DFT results

With r2SCAN, we obtain for the (221) facet of CsCl-type GaRu a work function of 4.78 eV.